Computed values

Compound; Symmetry; Method; Remark; Result
Ba3Au3Zn8; Immm; r2SCAN; -; "mean net atomic charge of Ba from Bader analysis 1.26 e; mean net atomic charge of Au from Bader analysis -1.04 e; mean net atomic charge of Zn from Bader analysis -0.08 e"
Sc5Ru4In; P4/mmm; r2SCAN; -; mean atomic volume 18 Å3/atom
K2Ca3Si3O10; C2/c; r2SCAN; -; "mean net atomic charge of K from Bader analysis 0.84 e; mean net atomic charge of Ca from Bader analysis 1.63 e; mean net atomic charge of Si from Bader analysis 3.31 e; mean net atomic charge of O from Bader analysis -1.65 e"
Ti2CTe; R3m; r2SCAN; -; resistivity × MFP, worst axis 35.1 ×10⁻¹⁶ Ω m²
Sr2Au2Bi; P4/mbm; r2SCAN+rVV10; -; "mean net atomic charge of Sr from Bader analysis 1.40 e; mean net atomic charge of Au from Bader analysis -1.06 e; mean net atomic charge of Bi from Bader analysis -0.68 e"
TlAuUSe3; Cmcm; r2SCAN+rVV10; -; "electron effective mass along [001] 1.0 m₀; m_e*[100] 2.6 m₀; electron effective mass along b 4.3 m₀"
ordered W0.5Mo0.5Rh3; P-6m2; r2SCAN; -; resistivity × MFP, worst axis 10.6 ×10⁻¹⁶ Ω m²
GdNiSi2; Cmcm; r2SCAN; -; "logarithmic derivative of the magnetic moment with respect to volume 0.01; bulk modulus (K) 127 GPa"
Cs2Au2Cd3; C2/m; r2SCAN; -; "real part of the dielectric function at 633 nm -8.1; ε_2 at 633 nm 8.0"
Ca3Si5; Fdd2; r2SCAN; -; "free-carrier plasma frequency 1.30 eV; rms Fermi velocity ⟨v_F²⟩^(1/2) 2.88 ×10⁵ m/s; figure of merit ρ_0λ 89.7 ×10⁻¹⁶ Ω m²; ħω_p,min 0.99 eV; plasma frequency along the direction where it is highest 1.49 eV; ρλ product along the best axis 70.3 ×10⁻¹⁶ Ω m²"
RbSc3O5; Pnma; r2SCAN; -; "distance between the nearest scandium and oxygen atoms 2.01 Å; distance between the nearest rubidium and oxygen atoms 2.88 Å"
RbBiCo2Cl8; R-3; r2SCAN+U+rVV10; -; "distance between the nearest cobalt and chlorine atoms 2.20 Å; distance between the nearest bismuth and chlorine atoms 2.72 Å; distance between the nearest rubidium and chlorine atoms 3.59 Å"
Sr2LaBiO6; C2/m; r2SCAN; -; "K/G 2.67; speed of longitudinal sound waves 5.24 km s⁻¹; transverse sound velocity 2.62 km s⁻¹; average sound velocity 2.94 km s⁻¹; θ_D 347 K; κ_L,min 0.92 W/(m·K)"
Sc5Mg2Ir2Pd; P4/mbm; r2SCAN; -; "distance between the nearest scandium and iridium atoms 2.61 Å; distance between the nearest scandium and palladium atoms 2.87 Å; distance between the nearest magnesium and iridium atoms 2.96 Å"
Cu5GaSe6; Fmm2; r2SCAN; -; "Cu 3d PDOS at E_F (states/eV/Cu atom) 0.60; Ga 4s PDOS at E_F (states/eV/Ga atom) 0.016; Ga 4p PDOS at E_F (states/eV/Ga atom) 0.060; Se 4p PDOS at E_F (states/eV/Se atom) 0.82"
AgSc(CO3)2; C2/c; r2SCAN; -; "electron effective mass along a direction 3° from [100] 1.2 m₀; electron effective mass along b 1.4 m₀; electron effective mass at 3° from the normal to the ab plane 6.1 m₀"
CrTiVSe4; Cm; r2SCAN; -; "electron density-of-states effective mass 3.5 m₀; N_c at 300 K 1.6e+20 per cm³; spacing of the two lowest conduction bands in the spin channel of the CBM 0.11 eV; effective mass of a hole (m*_h) 3.7 m₀; hole DOS mass m_dh 8.3 m₀; N_v at 300 K 6e+20 per cm³"
L12 TiZn3; -; r2SCAN; -; "modulus of rigidity (G) 44.8 GPa; E 119 GPa; Poisson ratio (ν) 0.32; crystallographic density D_x 6.95 g/cm^3; bulk modulus (K) 112 GPa; universal anisotropic index 4.2"
Fr2AuBr; R-3m; r2SCAN+rVV10; -; "mean net atomic charge of Fr from Bader analysis 0.81 e; mean net atomic charge of Au from Bader analysis -0.79 e; mean net atomic charge of Br from Bader analysis -0.84 e"
NiV2Se5; Cmcm; r2SCAN+rVV10; -; enthalpy of formation -0.7 eV per atom
Ca2Pd5Ga5; Pmmm; r2SCAN; metallic, and in good metals electrons carry most of the heat; "K/G 2.64; speed of longitudinal sound waves 4.58 km s⁻¹; transverse sound velocity 2.30 km s⁻¹; average sound velocity 2.58 km s⁻¹; θ_D 294 K; κ_L,min 0.75 W/(m·K)"
CaZnSnF6; P312; r2SCAN; -; enthalpy of formation -3.0 eV per atom
C22H18O8Zn; C2; r2SCAN+rVV10; -; "E_hull 152 meV/atom; E_coh 5.22 eV per atom; crystallographic density D_x 1.63 g/cm^3"
MgPtZn; Amm2; r2SCAN; -; "distance between the nearest platinum and zinc atoms 2.66 Å; distance between the nearest magnesium and zinc atoms 2.70 Å; distance between the nearest magnesium and platinum atoms 2.71 Å"